Simulation summary

DD-RSH-CAM gives hafnium-site cobalt in hafnia (P42/nmc) (remark: not converged with the cell's size; less sure for a partly filled d or f shell; an unsure finite-size correction; this method missed its lab check) a (7+/4+) level relative to the valence band maximum of 2.03 eV and a (7+/4+) level's depth below the conduction band minimum of 5.32 eV.
r2SCAN molecular dynamics predicts that the recoil ejection of CuH from the surface of initially adsorbate-free Cu(111) slab with H added at an areal density of 13.7 nm⁻² (CuH kicked as a unit along the outward surface normal, shared ligands included, bound by 9 Cu-Cu, 2 Cu-H and 2 H-Cu bonds, Cu 0.79 Å below the topmost atom, 0.66 nm² supercell, T = 0 K) (remark: this method missed its lab check on differences between elements' cohesive energies; it passes close to another atom) has a threshold recoil energy (at which the Cu leaves as Cu) of 5.53 eV.
r²SCAN predicts that Sc on Hf's site in HfZrO4 (Pc) (net spin 1 μB at charge 0 and 0 μB at charge -1) (remark: the same atoms are lower as another defect) has a generalised configuration coordinate offset ΔQ between the 0 and -1 charge states of 2.11 amu^½ Å and a maximum ionic displacement between the 0 and -1 charge states of 0.12 Å.
PBEsol predicts that the band of the antisymmetric deformation of CH3 bonded to Si (6 modes per cell) at the reacting site after the step O-H* + SiMe3(NMe2) → O-SiMe3* + HNMe2 on hydroxylated α-quartz SiO2(0001) with 9.7 geminal Si–OH per nm² (lateral cell size 1.4 nm²) (remark: not checked against measurements; the product may have lower forms) has a surface-normal component of the infrared intensity per cell of 8.9 km/mol.
LAK on r2SCAN geometries gives an In atom (bonded to 5 O; 3.69 Å from the defect) at an O vacancy holding two H (charge +2; as one H on metal and a hydroxyl; the missing O was bonded to 3 Ga; nearest metals Ga at 2.0 Å, Ga at 2.1 Å, Ga at 2.3 Å, Ga at 2.8 Å and Ga at 3.1 Å) in amorphous InGaO_x (In/Ga = 1/2) (remark: such values missed their lab check, which had only other elements; a learned potential made the glass) a ¹¹⁵In NQCC (C_Q) of 111 MHz.
B3LYP-D4/C-PCM predicts that the first transition state in the aqueous cleavage of the Si-O bond of Si(OH)3-OB(OH)3⁻ (a cluster model of borosilicate glass) by water (helped by NH3) (3 further explicit waters, etchant at 1 mol/L, associative path; at this point: Si-O forms and H transfer) has a Si(central)–O(leaving) bond length of 1.715 Å, an imaginary frequency magnitude of 790 1/cm, a d(Si–O) of the forming bond of 1.950 Å and a bond angle between the attacking and departing groups of 179 °.
r²SCAN predicts that boron-site silicon adjacent to boron-site carbon in cubic boron nitride (q = 0) (remark: such values missed their lab check, which had only other elements) has a B 1s ΔBE (initial state, defective minus perfect crystal, 2-atom average at 2.1 Å from the defect center) of 0.32 eV, a B 1s ΔBE (initial state, defective minus perfect crystal, 2-atom average at 2.8 Å from the defect center) of 0.28 eV, a B 1s ΔBE (initial state, defective minus perfect crystal, 2-atom average at 3.0 Å from the defect center) of 0.22 eV, a B 1s ΔBE (initial state, defective minus perfect crystal, 2-atom average at 3.7 Å from the defect center) of -0.64 eV and a B 1s EB(defective) − EB(pristine) in the initial-state picture for an atom 4.0 Å from the defect centre of -0.67 eV.
r²SCAN predicts that an O atom (bonded to 1 Ga and 3 Zn; 3.89 Å from the defect) at an O vacancy (charge 0; the missing O was bonded to 1 Ga and 3 Zn; nearest metals Ga at 1.4 Å, Zn at 2.0 Å, Zn at 2.4 Å, Zn at 2.5 Å and Ga at 3.4 Å) in amorphous GaZnO_x (Ga/Zn = 1/2) (remark: not checked against measurements; a learned potential made the glass; includes a lasting rearrangement of the glass; with the core hole its sign may differ) has an initial-state O 1s core-level shift (CLS) from the mean O binding energy in the defect-free film of -0.12 eV and an initial-state oxygen 1s core-electron binding energy minus that of the same atom without the defect of -0.56 eV.
HSE06 + transition-state theory with a kT/h prefactor gives V_O near the SiO2/GaN interface on the polar faces of GaN (1.2 Å into the amorphous SiO2 from interface 1, the Ga face, (0001), of GaN against SiO2, total charge 0, reaction: the O vacancy + H2 → 2 H on its cations) (remark: one path at one site in one model; not checked against measurements) a log10 of the ZPE-corrected forward rate constant in s⁻¹ at 125 °C of -8.0, a log10 of the ZPE-corrected forward rate constant in s⁻¹ at 400 °C of 0.8, a log10(k_reverse [s⁻¹]) at 125 °C, incl. ZPE of -19.2 and a log10(k_reverse [s⁻¹]) at 400 °C, incl. ZPE of -5.8.
r2SCAN+rVV10//rev-vdW-DF2 gives CH2N* dissociation to CH2* and N* on NiSi(010) with mixed Ni/Si termination (indexed with b < a < c) (remark: not checked against measurements) an energy change of the surface reaction, each species adsorbed on its own of -1.03 eV.
r2SCAN with HSE06 band edges gives phosphorus in an interstitial position in silicon carbodiimide nitride (Aea2) (P chemical potential of -1.09 eV relative to its elemental reference) (remark: a lower state may be missing; the host itself is unstable; the chemical potentials are unsure; an unsure finite-size correction; not checked against measurements) an energy of formation for net charge +3 with the electron chemical potential at the VBM of 0.67 eV, an energy of formation for net charge +2 with the electron chemical potential at the VBM of 1.47 eV and an energy of formation for net charge -3 with the electron chemical potential at the VBM of 16.82 eV.
HSE06 gives interstitial O near the interface of amorphous Al2O3 on amorphous InGa3Zn2O8 (6.9 Å into the amorphous InGa3Zn2O8 from interface 2, bonded to 2 O at charge +2, bonded to 1 Ga + 2 In at charge -2) (remark: one site in one model; includes a wider rearrangement of the stack; the defect moves or rebonds away from this site; not converged with the cell's size; its depth differs with its charge; this method missed its lab check) a spacing of the (q/q−1) and (q+1/q) charge transition levels, U_eff = ε(q/q−1) − ε(q+1/q), at q = 0 of 0.41 eV and a spacing of the (q/q−1) and (q+1/q) charge transition levels, U_eff = ε(q/q−1) − ε(q+1/q), at q = -1 of -0.64 eV.
r²SCAN predicts that an added helium atom in amorphous Ti35Si22N43 (zero-point energy omitted, average of the model structures) (remark: not checked against measurements; the glass itself settled at a site, which makes this unsure; a most stable site has a host atom moved to another place, and a lower one may have been missed; a lowest site has an imaginary mode, so a lower one may exist; for H in metallic glasses such barriers are mostly above the measured ones; a learned potential made the glass) has a diffusion activation energy ED of 2.35 eV.
r2SCAN+rVV10//rev-vdW-DF2 gives HCOOH* dissociation to CHOH* + O* on Br/Mo(321) with 6.3 Br atoms/nm² (simulation cell of 1.11 nm² in the surface plane) (remark: the same calculation in rev-vdW-DF2 missed its lab check on clean surfaces' barriers) an activation energy from the adsorbed reactant of 0.42 eV, a reverse activation barrier from the separately adsorbed products of 1.65 eV and a TS energy shift, covered minus clean surface, gas-referenced of 0.81 eV.
r2SCAN molecular dynamics predicts that the recoil ejection of Ga from the surface of GaN(0001) with an F to top-Ga ratio of 3:4 (single MD trajectory, 15.05 eV outward normal recoil of Ga (3 Ga-N, 2 Ga-F surface bonds, depth 1.78 Å below the top atom), cell area 1.05 nm², 0 K) has a kinetic energy of Ga along the surface normal at t = 71.83 fs of 6.16 eV, a kinetic energy of Ga along the surface normal at t = 82.99 fs of 5.32 eV, a kinetic energy of Ga along the surface normal at t = 97.5 fs of 4.38 eV, a kinetic energy of Ga along the surface normal at t = 113.29 fs of 3.79 eV and a kinetic energy of Ga along the surface normal at t = 126.86 fs of 3.58 eV.
rev-vdW-DF2 predicts that the reaction HCl* → Cl* + H* on Al/Cu-terminated η2-CuAl(001) (axes b < c < a) (remark: this method missed its lab check) has an activation energy from the adsorbed reactant of 0.04 eV and a transition-state energy relative to the gas-phase reactant of -0.29 eV.
HISS predicts that Ti on Zr's site in monoclinic ZrO2 (P21/c) (net spin 0 μB at charge 0 and 1 μB at charge -1) (remark: the host also self-traps holes; such barriers missed their lab check, and real ones can be far lower) has a hole capture barrier Eb (classical, CCD, initial charge state q = -1) of 2.24 eV and a ΔEb for h⁺ capture (Marcus), initial charge state -1 of 1.61 eV.
r2SCAN with HSE06 band edges gives Nb on Al's site in Ga3AlP4 (P-43m) (an ordered alloy) (remark: a charge may not be stable) a highest stable charge state of 2 e and a lowest value of q among the stable charge states of -1 e.
HSE06 gives interstitial silicon adjacent to a substitutional boron atom in diamond cubic silicon (Fd-3m) (total magnetic moment 0 μB for q = +1 and 1 μB for q = 0) (remark: one charge is never the lowest (negative U); the carrier changes its orbital on the way; such barriers missed their lab check, and real ones can be far lower) a hole capture barrier Eb (classical, CCD, initial charge state q = 0) of 0.14 eV.
ωB97M-V/C-PCM//B3LYP-D4 with no outer waters predicts that the reaction [Cr(H2O)6]³⁺ + I⁻ ⇌ [CrI(H2O)5]²⁺ + H2O in aqueous solution (remark: the same calculation in ωB97M-V/SMD missed its lab check) has a log10 of the complex formation constant at 25 °C of 7.0.
optB88-vdW//rev-vdW-DF2 gives SiH3N(CH3)2* → N(CH3)2* + SiH3* on tetragonal WSi2(112) (Si-terminated) with 18.5 W/nm² preadsorbed (simulation cell of 1.24 nm² in the surface plane) (remark: the same calculation in rev-vdW-DF2 missed its lab check on clean surfaces' barriers; a pose with a barely broken bond is lower; an adsorbed state may be short-lived; it may split as it lands; the barrier may be too high, as the path starts above the reactants' lowest state; the layer is metastable; further bonds break past the saddle) an activation energy from the adsorbed reactant of 1.08 eV.
PBEsol ΔSCF on r2SCAN geometries predicts that the scandium vacancy adjacent to oxygen-site fluorine in cubic scandia (Ia-3) (charge -2, on the Sc site with 6 O at 2.12 Å, atom: Sc with 5 O at 1.97 to 2.18 Å and 1 F at 2.24 Å, 2.2 Å from the defect) (remark: such values missed their lab check, which had only other elements) has a Sc 2p binding energy shift with respect to the corresponding site in the pristine bulk of -0.44 eV and a ΔEB(Sc 2p) relative to the perfect-crystal Sc site average of -0.46 eV.
r²SCAN gives a periodically ordered alloy containing 1 Mo_Ti per 8 Ti lattice sites in titanium nitride (Fm-3m) (neutral Ti7MoN8 cell of symmetry Fm-3m, in tension along [100], other stresses relaxed) an E_strain at tensile strain ε = 15% of 213.5 meV/atom and an E_strain at tensile strain ε = 17.5% of 261.5 meV/atom.
r2SCAN+rVV10 gives the reaction NH2(g) + H* → NH3(g) (abstraction by a radical) at a surface N atom on H-covered AlN(000-1) (H on three top atoms in four, 1.00 nm² cell) a ΔZPE (adsorbed reactants → transition state) of -0.16 eV, a ΔZPE (separated reactants → transition state) of -0.02 eV, a ΔE_ZPE for reactant adsorption before reaction of 0.14 eV and a change in zero-point energy from isolated reactants to isolated products of 0.10 eV.